First-principles data

crystal  space group  case  theory  remark  result
ZrSnTe4  -  ultrathin sheet  LDA  -  mean nearest-neighbour distance 2.870 angstrom; vertical height h between the lowest and highest atoms 3.544 angstrom; lattice constant a 3.876 angstrom; length of lattice vector b 7.079 angstrom; mean distance between the tellurium site and the 3 closest atoms 2.899 angstrom
S  Pbam  -  PBE  -  electronic density of states near the Fermi level (within about 0.2 eV) 0.424 states/eV per atom; average band velocity magnitude at EF 8.150 10⁵ m/s
Sc3Al2N5  R-3m  -  PBE  -  lattice constant a 3.080 angstrom; c lattice constant 37.66 angstrom; D_calc 4.168 g/cm3; mean nearest-neighbour distance 2.164 angstrom; smallest first-neighbour distance of scandium 2.218 angstrom; distance from scandium to the furthest atom in its first coordination sphere 2.220 angstrom
ScInAlN3  #12  -  PET-OMat-S+D3(BJ) (machine-learned potential)  -  lowest zone-center optical phonon frequency (negative if imaginary) 122.0 cm^-1
TlAlTe2  #140  -  PET-OMAD-S (machine-learned potential)  -  elastic stiffness coefficient c44 16.23 GPa; Hill-averaged Poisson ratio 0.249; vL (polycrystal) 2.644 km s⁻¹; vt (polycrystal) 1.528 km s⁻¹; θD from elastic constants 162.9 K
ordered In0.125Ga0.625Al0.25P  #8  -  PET-OMat-S+D3(BJ) (machine-learned potential)  -  lowest zone-center optical phonon frequency (negative if imaginary) 49.45 cm^-1
ordered Ge0.5Si0.5O2  #143  P3 ordering, 50% unlike pairs  rigid-ion Morse (force field)  -  atomic volume 19 Å³/atom
LiCl  F-43m  -  r2SCAN+D3(BJ)  doubtful  mean nearest-neighbour distance 2.340 angstrom; closest interatomic contact involving lithium 2.340 angstrom